First-principles data

## sillenite Bi12GeO20, Al interstitial
a hydrogen-like model (on r2SCAN's band mass) results
remark: a hydrogen-like estimate
donor transition level below the conduction band minimum: 0.01 eV

## NaCu7Ga8O16 (space group P1), (100) surface
r2SCAN meta-GGA results
surface energy σ: 0.95 J/m^2

## Zr2Al (space group I4/mcm)
r2SCAN meta-GGA results
modulus of rigidity (G): 47 GPa
elastic modulus (E): 124 GPa

## La2Ni4CuGe3 (space group P-4m2)
r2SCAN meta-GGA results
modulus of rigidity (G): 38 GPa
elastic modulus (E): 104 GPa

## ZnSnF6 (space group R-3), (01-12) surface
r2SCAN meta-GGA results
remark: may be polar
surface energy σ: 1.70 J/m^2

## Ir5Pt (space group P4/mmm)
r2SCAN meta-GGA results
E_f: 0.03 eV/atom

## In3Se2S2(100) (space group C2/m)
r2SCAN meta-GGA results
ionization energy: 5.44 eV

## NbNiSi(001) (space group Pnma), non-spin-polarized
r2SCAN meta-GGA results
surface energy σ: 2.88 J/m^2

## Mg2SnGeP4(100) (space group I-4)
r2SCAN meta-GGA results
surface energy σ: 0.95 J/m^2

## B-phase VO2(010)
r2SCAN+U results
surface energy σ: 0.82 J/m^2

## Sc4C2S (space group R-3m)
r2SCAN+rVV10 results
modulus of rigidity (G): 65 GPa
elastic modulus (E): 159 GPa

## Hf2AlN MAX phase, Li interstitial
r2SCAN meta-GGA results
binding energy of a single interstitial Li atom: -0.92 eV
insertion voltage for a single Li atom: -0.92 V
effective volume of one added lithium atom: 6.8 Å³
change in total magnetization of the cell upon insertion of one Li atom: 0.00 μ_B

## BiNiSe (space group P2_13)
RPBE results
remark: on (100)
double-layer capacitance (RPBE): 15.5 μF/cm²
potential of zero charge (RPBE): -0.50 V

## La4Y11S22 (space group C2/m)
a learned potential, on slabs that it relaxed and DFT didn't results
area-weighted surface energy of the Wulff shape (MLIP-relaxed slabs, no DFT relaxation): 0.93 J/m^2
Wulff area fraction of the main facet family from slabs relaxed with a machine-learning potential but not with DFT: 17 %
equilibrium crystal shape (ECS) flatness (slabs relaxed by ML potential, not DFT): 1
elongation of the Wulff polyhedron based on surface slabs relaxed by a machine-learned force field instead of DFT: 1.03
ECS sphericity from MLFF-relaxed slabs without DFT relaxation: 0.93

## BaGe7N10 (space group Pc)
an optimally tuned hybrid with spin-orbit coupling results
calculated VBM–CBM gap: 4.22 eV

## KRuP (space group P4/nmm)
r2SCAN+rVV10 results
atomic volume: 27.1 A^3/atom